DFT results

| crystal | symmetry | case | functional | calculated E_g [eV] |
|---|---|---|---|---|
| ordered PtGe₀.₃₇₅Si₀.₆₂₅ | Pm, monoclinic | - | DFT-PBEsol | 0.00 |
| ordered Hf₀.₅Zr₀.₅O₂ | P2₁/m, monoclinic | +3.38% shear strain between [001] and [010] | DFT-PBE | 4.22 |
| InS | - | two-dimensional (2D) nanosheet, on the lattice of InSe | LDA (VWN) | 1.15 |
| Ge | Ia-3 | -1.5% biaxial strain in the (110) plane | DFT-PBE | 0.00 |
| Rb₂TeF₆ | Fm-3m, cubic | - | DFT-PBEsol | 4.01 |
| TlBiCr2O6 | Pmm2 | on the lattice of TlBiMo2O6 | DFT-r2SCAN | 0.00 |
| Ga₄Al₂P₃Sb₃ | P-4m2, tetragonal | P-4m2 order with 22% unlike pairs | PBE+D3(BJ) | 0.32 |
| In3AlSb2P2 | Amm2 | on the lattice of In3AlAs2P2 | PBEsol+D3 | 0.22 |